First-principles data

Q: What does PBEsol give for P at the (10-11)[1-210] symmetric tilt grain boundary in hcp Ru (1.52 solute atoms per nm²) (remark: the same calculation in r2SCAN missed its lab check)?
A: The segregation energy from its most stable site in bulk Ru (negative if bound) (most stable site) is -1.13 eV.